DFT results

GGA-PBEsol run on AgAlGeSe4 [I-4] finished: static dielectric constant κ = 11.3